DFT results

Crystal, Symmetry, Functional, Remark, net magnetic moment μ [μB/atom]
tantalum chromium carbide (Ta3CrC4), "Pm-3m, #221", GGA-PBEsol, -, 0.26
YF3, P-3c1, r2SCAN meta-GGA, -, 0.00
barium bismuth telluride (Ba2Bi12Te21), "R-3, #148", r²SCAN+rVV10, -, 0.00
manganese iron silicide (MnFe2Si3), "Cmmm, #65", r2SCAN meta-GGA, the magnetic order is undecided, 0.08
lead bismuth sulfide (PbBi2S4), "R-3m, #166", r²SCAN+rVV10, -, 0.00
LiInTe2, Pna21, r2SCAN meta-GGA, -, 0.00
TlNi2GeO3(AsO4), R-3, r²SCAN+U+rVV10, -, 0.00
CoMnSiO4, "Pnma, #62", r²SCAN+U, -, 0.00
tungsten molybdenum oxide (WMoO6), "P-1, #2", r²SCAN+rVV10, -, 0.00
BaPoO3, "Pnma, #62", r2SCAN meta-GGA, -, 0.00
LaMgPd intermetallic, "P-62m, #189", r2SCAN meta-GGA, -, 0.00
HfAu intermetallic, "Cmcm, #63", r2SCAN meta-GGA, -, 0.00
lithium copper gallium sulfide (Li7CuGa8S16), "P-4, #81", r²SCAN+rVV10, -, 0.00
Be2GaAlAs2Te2, "Pm, #6", r²SCAN+rVV10, -, 0.00
potassium lanthanum hafnium sulfide (KLaHf2S6), "Pmc21, #26", r²SCAN+rVV10, -, 0.00
Li4Zn2InSbS8, "P222, #16", r²SCAN+rVV10, -, 0.00